Simulation summary

According to r²SCAN, an In atom (with a share of the trapped electrons; neighbours O at 2.12, 2.26, 2.41, 2.46 and 2.53 Å; nearest metal Ga at 3.24 Å; 1.85 Å from the defect) at an O vacancy (charge 0; the missing O was bonded to 2 In and 1 Ga; nearest metals In at 1.9 Å, In at 2.1 Å, Ga at 2.1 Å, In at 3.4 Å and In at 3.5 Å) in amorphous In-Ga-O with In:Ga = 3:1 (remark: a learned potential made the glass; it may ionize in a larger cell) has an increase in s-electron count within the atomic sphere relative to the same atom without the defect of 0.14.
According to r²SCAN, an In atom (with a share of the trapped electrons; neighbours O at 2.08, 2.14, 2.19, 2.29 and 2.43 Å; nearest metal Ga at 2.85 Å; 2.31 Å from the defect) at an O vacancy (charge 0; the missing O was bonded to 3 In and 1 Ga; nearest metals In at 1.5 Å, Ga at 1.8 Å, In at 2.3 Å, In at 2.4 Å and Zn at 3.0 Å) in amorphous In-Ga-Zn oxide (In:Ga:Zn = 3:1:2) (remark: a learned potential made the glass; it may ionize in a larger cell) has an increase in s-electron count within the atomic sphere relative to the same atom without the defect of 0.05.
At the r²SCAN level, a Ga atom (with a share of the trapped electrons; neighbours O at 1.90, 1.90, 1.93 and 1.95 Å; nearest metal In at 2.96 Å; 1.85 Å from the defect) at an O vacancy (charge 0; the missing O was bonded to 3 In and 1 Ga; nearest metals In at 1.7 Å, Ga at 1.8 Å, In at 2.2 Å, In at 2.6 Å and Ga at 3.0 Å) in amorphous In-Ga oxide (In:Ga = 1:1) (remark: a learned potential made the glass) shows an increase in s-electron count within the atomic sphere relative to the same atom without the defect of 0.06.
At the r²SCAN level, a Ga atom (with a share of the trapped electrons; neighbours O at 1.95, 1.97 and 2.03 Å; nearest metal Zn at 2.41 Å; 1.56 Å from the defect) at an O vacancy (charge 0; the missing O was bonded to 2 Ga and 1 Zn; nearest metals Zn at 1.3 Å, Ga at 1.6 Å, Ga at 2.8 Å, Ga at 3.2 Å and Ga at 3.5 Å) in amorphous Ga-Zn-O with Ga:Zn = 2:1 (remark: a learned potential made the glass; includes a lasting rearrangement of the glass) shows an increase in s-electron count within the atomic sphere relative to the same atom without the defect of 0.17.
At the r²SCAN level, an In atom (with a share of the trapped electrons; neighbours O at 2.07, 2.18, 2.41, 2.46 and 2.55 Å; nearest metal In at 2.94 Å; 3.82 Å from the defect) at interstitial H (charge -1; as a hydroxyl; nearest metals Zn at 2.5 Å, Zn at 2.5 Å, Zn at 2.5 Å, Zn at 2.8 Å and Ga at 3.2 Å) in a-In–Ga–Zn–O with cation ratio In:Ga:Zn = 1:1:4 (remark: a learned potential made the glass; it may ionize in a larger cell; metals trap two of the electrons, and in HSE06 such forms are almost never as stable as charge +1) shows an increase in s-electron count within the atomic sphere relative to the same atom without the defect of 0.14.
At the r²SCAN level, a Zn atom (with a share of the trapped electrons; neighbours O at 1.97, 2.06 and 2.23 Å; nearest metal Ga at 2.57 Å; 3.48 Å from the defect) at an O vacancy holding one H (charge -1; as H on metal; the missing O was bonded to 1 Ga and 3 Zn; nearest metals Zn at 1.8 Å, Zn at 1.9 Å, Ga at 2.3 Å, Zn at 2.4 Å and Zn at 3.3 Å) in amorphous Ga-Zn-O with Ga:Zn = 1:2 (remark: a learned potential made the glass; metals trap two of the electrons, and in HSE06 such forms are almost never as stable as charge +1; includes a lasting rearrangement of the glass) shows an increase in s-electron count within the atomic sphere relative to the same atom without the defect of 0.05.